With DD-PBE0 on HSE06 geometries, we obtain for interstitial Os in diamond cubic Si (Fd-3m) (charge -1, spin 1/2, about D2d symmetry) a sum of Os atomic spin populations of 0.37 electrons and a sum of Si atomic spin populations of 0.64 electrons.